4H-ZnS, +1% uniaxial strain along [11-20] by Stillinger-Weber (force field) -> energy relative to the unstrained structure 0.347 meV/atom, longitudinal stress in uniaxial tension (+) or compression (−) 0.556 GPa
NbIrCo in #194, +3.6% uniaxial strain along [11-20], other dimensions held by PET-OMat-S (machine-learned potential) -> energy relative to the unstrained structure 22.54 meV/atom, longitudinal stress in uniaxial tension (+) or compression (−) 13.63 GPa
NbAs in #109, -2.4% biaxial strain in the (100) plane by r²SCAN -> energy relative to the unstrained structure 16.77 meV/atom, half-trace of the in-plane stress tensor (compression negative) -6.390 GPa
CsK2Sb in Fm-3m, -2% biaxial strain in the (001) plane by AM05 -> energy relative to the unstrained structure 2.252 meV/atom, half-trace of the in-plane stress tensor (compression negative) -0.440 GPa
27R-SiC in R3m, -1.6% biaxial strain in the (0001) plane by PBEsol -> energy relative to the unstrained structure 10.23 meV/atom, half-trace of the in-plane stress tensor (compression negative) -10.21 GPa
antiperovskite Sr3PbO, +1% biaxial strain in the (110) plane by HISS+SOC -> energy relative to the unstrained structure 1.963 meV/atom, half-trace of the in-plane stress tensor (compression negative) 1.122 GPa
Hf2S in #194, +1.2% biaxial strain in the (10-10) plane by mBEEF -> energy relative to the unstrained structure 4.294 meV/atom, half-trace of the in-plane stress tensor (compression negative) 3.076 GPa
BaSrF2 in #166, +1.5% biaxial strain in the (0001) plane by HSE12s -> energy relative to the unstrained structure 2.686 meV/atom, half-trace of the in-plane stress tensor (compression negative) 1.002 GPa
CsRbLa2O4 in P-6m2, -1.5% biaxial strain in the (0001) plane by r2SCAN+D3(BJ) -> energy relative to the unstrained structure 5.670 meV/atom, half-trace of the in-plane stress tensor (compression negative) -3.050 GPa
InGaAl2O6 in #148, +1% uniaxial strain along [0001], other dimensions held by PET-OMAD-S (machine-learned potential) -> energy relative to the unstrained structure 0.879 meV/atom, longitudinal stress in uniaxial tension (+) or compression (−) 2.613 GPa
Sb2O5 in #43, +2% biaxial strain in the (001) plane, other dimensions held by PET-OMAD-S (machine-learned potential) -> energy relative to the unstrained structure 5.633 meV/atom, half-trace of the in-plane stress tensor (compression negative) 3.087 GPa
Pb5S3Se2 in #166, -3% uniaxial strain along [0001] by LDA -> energy relative to the unstrained structure 3.787 meV/atom, longitudinal stress in uniaxial tension (+) or compression (−) -1.482 GPa